DFT results

RuCo2IrRh2Al6 (Pmm2) (Pmm2 order with 50% unlike pairs) was studied in MACE-MPA-0 (machine-learned potential), where its energy relative to the Pmm2 order with 33% unlike pairs equals 3.174 meV/atom.